Q: What does PBEsol give for a (100)-oriented surface of Si5C3Ge2 (C2) (3.8-Å-thick slab) (remark: doubtful: the cells may differ in a second way, such as a distortion that only some of them made, so their differences needn't come from the stated change)?
A: The surface energy is 1.6 J/m².

Task: estimate the PBEsol result for a (0001)-oriented surface of Nb2WMo2 (R-3m) (4.6-Å-thick slab).
Answer: surface energy 3.4 J/m²

Q: What does revPBE give for a (111)-oriented surface of Cu3Au-type MnPt3 (4.5-Å-thick slab) (remark: doubtful: it includes the strain energy of another functional's geometry)?
A: The surface energy is 1.4 J/m².

Q: What does WC give for a (111)-oriented surface of L12 PtNi3 (4.2-Å-thick slab) (remark: doubtful: it includes the strain energy of another functional's geometry)?
A: The surface energy is 2.1 J/m².